Calculated properties

Ta3W/SiO2 gate stack | r2SCAN meta-GGA (remark: a learned potential made the glass) | eWF 4.146 eV | vacuum work function of the separated metal slab 3.896 eV
Ca0.5Pb0.5Zr0.5Sn0.5O3/SrZr0.75Hf0.25O3 on Ca0.5Pb0.5Zr0.5Sn0.5O3(001) | a dielectric-dependent hybrid + SOC (remark: this method failed a lab check: barrier for electrons) | conduction band offset ΔEc (positive if lower in Ca0.5Pb0.5Zr0.5Sn0.5O3) 0.246 eV
KNbO3–Ba0.5Pb0.5Sn0.25Ti0.75O3 heterointerface grown on PbTiO3(001) | a dielectric-dependent hybrid + SOC (remark: this method failed a lab check: barrier for electrons) | conduction band offset ΔEc (positive if lower in KNbO3) 0.467 eV
Au3Be/ZrO2 gate stack | r2SCAN meta-GGA (remark: a learned potential made the glass; this method failed a lab check: effective work function on HfO₂) | eWF 4.134 eV